Experiment gives PdSe2 (Pbca) an electron affinity of 4.35 eV (nanostructure, 10.5 nm thick nanosheet). Calculations on a (010) slab of palladium diselenide (PdSe2) [No. 205] (6.3 Å film) with r²SCAN yield an electron affinity of 5.2 eV.

When ZnTe (F-43m) is measured, the electron affinity is 3.5 eV (300 K). Calculations on a (110) slab of zinc telluride (ZnTe) [No. 216] (10.7 Å film) with HSE06@PBE yield an electron affinity of 3.1 eV.

With PBEsol, we obtain for a thin (100)-oriented layer of Cu3In2AlO6 (about 14 Å thick (on the ordered crystal's own axes)) an electron affinity of 5.5 eV.

With rSCAN, we obtain for an ordered Hf0.5Ti0.5O2(010) slab [No. 18] (10.1 Å film) an electron affinity of 3.9 eV.

Calculations on a sheet of ScCl3 with r²SCAN yield an electron affinity of 4.2 eV.

With r²SCAN, we obtain for a (11-20) slab of scandium orthoaluminate (ScAlO3) [No. 161] (7.6 Å film) an electron affinity of 2.6 eV.

Calculations on a two-dimensional structure of MoSeTe [No. 186] (3 layers) with HSEsol (remark: doubtful) yield an electron affinity of 5.4 eV.

With PBE+D3(BJ), we obtain for a two-dimensional structure of ordered Ba0.25Sr0.75FI (remark: doubtful) an electron affinity of 2.3 eV.

Calculations on the (010) surface of Pb5SSe2Te2 [R3m] (6.6 Å film) with PBE yield an electron affinity of 4.0 eV.

With LDA, we obtain for a sheet of Hf3S4Se2 [C2/m] (1 layer) an electron affinity of 5.4 eV.

With LDA, we obtain for a sheet of HfSSe [C2/m] (3 layers) an electron affinity of 5.4 eV.

With PBE, we obtain for an YScN2(110) slab [No. 123] (11.8 Å film) an electron affinity of 3.1 eV.

Calculations on a sheet of InGaSSe [P63mc] (1 layer) with r²SCAN+D3(BJ) (remark: doubtful) yield an electron affinity of 4.3 eV.

With HSE06@PBE, we obtain for a sheet of alpha-MoCl3 [C2/m] (1 layer) an electron affinity of 4.3 eV.

With r²SCAN, we obtain for the (010) surface of In3PAsSb [Imm2] (4.4 Å film) an electron affinity of 3.7 eV.

Calculations on a K2Zn6O7(110) slab [No. 136] (7.7 Å film) with TPSS yield an electron affinity of 3.2 eV.

With LAK, we obtain for a (110) slab of zircon (ZrSiO4) (9.4 Å film) an electron affinity of 3.4 eV.

With r²SCAN, we obtain for the (110) surface of LaSO [Cmce] (10.7 Å film) an electron affinity of 1.6 eV.

With HSE06, we obtain for a Pb6SeS5(010) slab [No. 12] (19.2 Å film) an electron affinity of 3.9 eV.

With r²SCAN, we obtain for the (10-10) surface of Al5InN6 [P31m] (9.6 Å film) an electron affinity of 3.4 eV.

In experiments on BaSe (cubic, Fm-3m), the electron affinity is 0.95 eV (298 K). Calculations on a B1 barium monoselenide(001) slab (13.1 Å film) with PBEsol yield an electron affinity of 2.5 eV.

In the lab, ZrO2 (phase not stated) shows an electron affinity of 2.5 eV. Calculations on a monoclinic zirconium(IV) oxide(001) slab [No. 14] (7.8 Å film) with PBE yield an electron affinity of 3.0 eV.

With LDA, we obtain for an Al2NP(11-20) slab [No. 156] (8.6 Å film) an electron affinity of 4.1 eV.

With r²SCAN, we obtain for the (11-20) surface of C3Si [R3m] (8.5 Å film) an electron affinity of 5.0 eV.

With HSE06, we obtain for the (11-20) surface of In3GaN3As [P3m1] (8.9 Å film) an electron affinity of 4.3 eV.

Calculations on a Ga2NP(11-20) slab [No. 160] (7.0 Å film) with PBEsol yield an electron affinity of 4.3 eV.

With PBEsol, we obtain for a zincblende Sn0.5Ge0.5(110) slab (8.6 Å film, hydrogen-capped) an electron affinity of 3.8 eV.

With optB88-vdW, we obtain for a two-dimensional structure of ordered GeSe0.5Te0.5 [No. 26] (3 layers) (remark: doubtful: the cells may differ in a second way, such as a distortion that only some of them made, so their differences needn't come from the stated change) an electron affinity of 3.8 eV.

With PBE, we obtain for the (11-20) surface of HgZnSe2 [P3m1] (8.3 Å film) an electron affinity of 4.3 eV.

With r²SCAN+rVV10, we obtain for an ordered In0.25Ga0.5Al0.25Sb(11-20) slab [No. 160] (11.0 Å film) an electron affinity of 4.1 eV.

Calculations on an ordered Ge0.5Si0.5O2(100) slab [No. 65] (6.1 Å film) with PBE+D3 yield an electron affinity of 5.3 eV.

When Bi2Te3 (R-3m) is measured, the electron affinity is 5.2 eV. With HSE03, we obtain for a two-dimensional structure of dibismuth tritelluride (Bi2Te3) [No. 166] (2 layers) an electron affinity of 4.4 eV.